When KLaSn2O6 (P4/mmm, no. 123) (ε_biax = +1.5% in the (110) plane, all other strains zero) is calculated with LDA, the energy relative to the unstrained structure is 6.672 meV atom⁻¹ and the direction-averaged in-plane stress σ_ip (positive for tension) is 5.662 GPa. When Ge4SnC3 (P3m1) is calculated with GFN1-xTB (tight binding), the DOS near E_F (about ±0.2 eV) is 0.132 states/eV per atom. When SrTiO3 (perovskite, Pm-3m) is measured, the band gap is 3.25 eV (indirect). We ran GW (G₀W₀@PBE) on SrTiO3 (P4mm) and found that its calculated band-gap energy is 3.37 eV. We ran PBE on HgSnCO (R3m, no. 160) (shear strain of +3.6% between the [1-100] and [0001] directions) and found that its nearest-neighbor distance averaged over all atoms is 2.107 Å and its shortest bond length from Hg to its first coordination sphere is 2.182 Å. When In2AgCuCl8 (P-4) is calculated with SevenNet-l3i5 (machine-learned potential) (remark: doubtful: it relaxed to a cell whose proportions differ from the given one's by over 8%), the c44 is 2.69 GPa. We ran PBE+D3(BJ) on S (P3221) (at 4.5 GPa) and found that its electron band mass is 0.82 m_0. We ran revTPSS on ordered WSe0.25Te1.75 (P3m1, no. 156) (-3% strain applied along the [1-100] axis) and found that its electron band mass is 0.44 m_0. We ran revPBE on TaNb2TiN4 (R3m, no. 160) and found that its E_f is -1.23 eV atom⁻¹. When Mg4CuGaO6 (P2/m, no. 10) (at 2 GPa) is calculated with PBEsol, the maximum distance from Ga to its first-shell neighbors is 1.898 Å and the volume change is -1.406 %. We ran PBE on Zn3SSeTe (P3m1, no. 156) ((11-20) biaxial strain, ε = +3%) and found that its volume is 25.2 Å³ per atom. When CdSnO3 (C2/m, no. 12) (-2.4% strain applied along the [010] axis) is calculated with r2SCAN, the maximum distance from Sn to its first-shell neighbors is 2.214 Å and the mean transverse strain ε_trans is 0.758 %. We ran r2SCAN on CdSnGe2O7 (C2) and found that its E_f is -1.77 eV atom⁻¹.